Computed values

Q: What does HISS give for a defect pair of germanium on the silicon site and the carbon vacancy (Ge_Si–V_C) in 4H-silicon carbide (hk configuration, Si(h) and C(k) sites, total magnetic moment 0 μ_B for q = +2 and 1 μ_B for q = +1) (remark: such values missed their lab check)?
A: The vertical emission energy if radiative (electron capture at charge +2) is 1.14 eV, the vertical photoionization energy (electron release from charge +1) is 2.35 eV, the vertical emission energy if radiative (hole capture at charge +1) is 1.34 eV and the vertical photoionization energy (hole release from charge +2) is 2.54 eV.

Task: estimate the DD-r2SCAN result for Ca on Hf's site next to a vacancy of O in monoclinic HfO2 [P21/c] (on the O site with 3 Hf neighbours at a mean 2.08 Å, net spin 0 μB at charge +2 and 1 μB at charge +1, in a metastable form at charge +1) (remark: one charge is never the lowest (negative U); the host also self-traps holes; such values missed their lab check).
Answer: vertical emission energy if radiative (hole capture at charge +1) 3.07 eV and vertical photoionization energy (hole release from charge +2) 5.48 eV

Q: What does DD-r2SCAN give for a defect pair of carbon on the oxygen site and the hydrogen interstitial (C_O–H_i) in α-alumina [R-3c] (net magnetization 0 μB (q = +3), 1 μB (q = +2), metastable geometry for q = +2) (remark: it has rearranged away from the named sites; one charge is never the lowest (negative U); such values missed their lab check)?
A: The vertical emission energy if radiative (electron capture at charge +3) is 2.02 eV, the vertical photoionization energy (electron release from charge +2) is 9.70 eV, the vertical emission energy if radiative (hole capture at charge +2) is 0.45 eV and the vertical photoionization energy (hole release from charge +3) is 8.13 eV.

Q: What does r2SCAN give for the boron interstitial (B_i) in α-quartz silica (net magnetization 0 μB (q = +1), 1 μB (q = 0), metastable geometry for q = +1) (remark: one charge is never the lowest (negative U); such energies were too low in their lab check)?
A: The vertical emission energy if radiative (electron capture at charge +1) is 1.18 eV, the vertical photoionization energy (electron release from charge 0) is 4.37 eV, the vertical emission energy if radiative (hole capture at charge 0) is 2.23 eV and the vertical photoionization energy (hole release from charge +1) is 5.43 eV.

Task: estimate the HSE06 result for K on Ga's site in beta-Ga2O3 [C2/m] (on the Ga site with 6 O neighbours at a mean 2.00 Å, net spin 1 μB at charge +1 and 0 μB at charge 0) (remark: the same atoms are lower as another defect; such energies were too low in their lab check).
Answer: vertical emission energy if radiative (electron capture at charge +1) 1.83 eV and vertical photoionization energy (electron release from charge 0) 4.19 eV

Task: estimate the HSE06 result for S on Si's site next to interstitial O in diamond cubic Si [Fd-3m] (net spin 1 μB at charge +1 and 0 μB at charge 0, in a metastable form at charge 0) (remark: such energies were too low in their lab check).
Answer: vertical emission energy if radiative (electron capture at charge +1) 0.09 eV, vertical photoionization energy (electron release from charge 0) 0.16 eV, vertical emission energy if radiative (hole capture at charge 0) 0.98 eV and vertical photoionization energy (hole release from charge +1) 1.05 eV

Task: estimate the r2SCAN result for W on Hf's site next to interstitial H in HfZrO4 [Pc] (net spin 2 μB at charge +1 and 1 μB at charge 0, in a metastable form at charge +1) (remark: a lower electronic state was found; the host also self-traps holes; such energies were too low in their lab check).
Answer: vertical emission energy if radiative (hole capture at charge 0) 0.06 eV

Q: What does DD-r2SCAN give for a defect pair of aluminum on the silicon site and silicon on the nitrogen site (Al_Si–Si_N) in β-silicon nitride (at the N site with 3 Si neighbors (average distance 1.73 Å), spin moment 0 μB in the 0 charge state and 1 μB in the -1 charge state, with the -1 charge state in a metastable structure) (remark: one charge is never the lowest (negative U); the pair isn't bound at some charges; such values missed their lab check)?
A: The vertical emission energy if radiative (electron capture at charge 0) is 0.70 eV, the vertical photoionization energy (electron release from charge -1) is 3.45 eV, the vertical emission energy if radiative (hole capture at charge -1) is 3.50 eV and the vertical photoionization energy (hole release from charge 0) is 6.25 eV.

Q: What does HISS give for tin on the zirconium site (Sn_Zr) in monoclinic zirconia (net spin moment: 1 μB for charge -1, 0 μB for charge -2) (remark: one charge is never the lowest (negative U); such values missed their lab check)?
A: The vertical emission energy if radiative (electron capture at charge -1) is 0.17 eV and the vertical photoionization energy (electron release from charge -2) is 2.59 eV.

Q: What does HISS give for copper on the titanium site (Cu_Ti) in anatase (titanium dioxide) (net spin moment: 2 μB for charge -1, 1 μB for charge -2) (remark: a lower electronic state was found; the host also self-traps holes; such values missed their lab check)?
A: The vertical emission energy if radiative (hole capture at charge -2) is 0.70 eV and the vertical photoionization energy (hole release from charge -1) is 3.16 eV.